crystal	symmetry	method	remark	volume [A^3/atom]
Au3Ni5	I-4m2	HSE12s	doubtful: the cell isn't fully relaxed	14.6
Ga3Al5N7As	R3m	PBEsol	-	11.9
Mn2Pd4InP	R-3m	r2SCAN	-	15.3
Ta4MoSe10	Cm	BEEF-vdW	-	23.6